Computed values

Within RPBE, the Si–vacancy pair moving on the Mo sublattice in body-centered cubic Mo (path: the lowest for long-range travel) is found to have a diffusion barrier of 1.25 eV. Within ωB97M-V/SMD//B3LYP-D4, Si-Si bond cleavage in Si(SiH<sub>3</sub>)<sub>3</sub>-SiH<sub>3</sub> (a cluster model of silicon) by F⁻ in aqueous solution (direct reaction in 1 M etchant without forming an adduct, 3 extra explicit solvent waters) (remark: this method missed its lab check) is found to have a ΔE‡_elec(gas) contribution to ΔG‡ (25 °C) of -13.5 kJ/mol, an implicit-solvent correction to the activation free energy at 25 °C of 82.6 kJ/mol, a ZPE contribution to ΔG‡ at 25 °C of 2.8 kJ/mol, a thermal enthalpy part of the Gibbs energy barrier at 25 °C of 0.3 kJ/mol and a −TΔ‡S (25 °C) of 56.5 kJ/mol. (cyclopentadienyl)tris(dimethylamido)hafnium adsorbed on a full inhibitor layer of butylamine (bound by BuNH2 + OH* → C4H10N* + H2O; 4.2 per nm²), less one molecule per cell, on a-HfO<sub>2</sub> with a surface OH coverage of 6.7 per nm² (A = 1.19 nm² per cell) was studied in transition-state theory on HSE06-D3(BJ)//r²SCAN+rVV10 (remark: not checked against measurements; one patch of a glass that a learned potential made; with estimated vibrations), where its molecular desorption activation energy from the local Arrhenius slope at 250 °C equals 0.74 eV, its log10 of the rate coefficient for molecular desorption in s⁻¹ at 150 °C equals 10.3, its log10 of the rate coefficient for molecular desorption in s⁻¹ at 250 °C equals 12.0 and its log10 of the rate coefficient for molecular desorption in s⁻¹ at 350 °C equals 13.1. The initial uptake of bis(ethylcyclopentadienyl)ruthenium after the inhibitor acetic acid (100 Pa; a full layer wherever it stays) on bare Ru(0001) compared with β-Si<sub>3</sub>N<sub>4</sub>(0001) terminated by 6.0 OH and 6.0 NH groups per nm² (precursor supplied at 10 Pa) was studied in transition-state theory on optB88-vdW//r²SCAN+rVV10 (no better than guessing on published processes) (remark: r2SCAN+rVV10 missed its lab check on sticking probabilities; first steps on ideal surfaces, not a film's selectivity; the slab has a lower form; this approach missed its lab check on selectivity; uptake on Ru(0001) is rough), where its log₁₀(r(Ru(0001))/r(hydroxylated Si<sub>3</sub>N<sub>4</sub>)), T = 150 °C equals -23.1, its log₁₀(r(Ru(0001))/r(hydroxylated Si<sub>3</sub>N<sub>4</sub>)), T = 250 °C equals -20.0 and its log₁₀(r(Ru(0001))/r(hydroxylated Si<sub>3</sub>N<sub>4</sub>)), T = 350 °C equals -17.8.